crystal; symmetry; theory; result
ordered HgSnSb1.5As0.5; C2, #5; r²SCAN+rVV10; "r2SCAN BTE mean free path Λ_50 at 50% thermal conductivity accumulation at room temperature 9.0 nm; four-phonon contribution to the total scattering rate of heat-carrying phonons at room temperature (BTE, r2SCAN) 35.2 %"
MgSb4Te7; P-3m1, #164; r²SCAN+rVV10; "r2SCAN BTE mean free path Λ_50 at 50% thermal conductivity accumulation at room temperature 10.8 nm; average LTC at room temperature excluding isotope scattering, from r2SCAN Boltzmann transport calculations 1.26 W/mK; four-phonon contribution to the total scattering rate of heat-carrying phonons at room temperature (BTE, r2SCAN) 8.7 %; lattice thermal conductivity along the most conductive direction at room temperature (BTE, r2SCAN) 1.66 W/mK"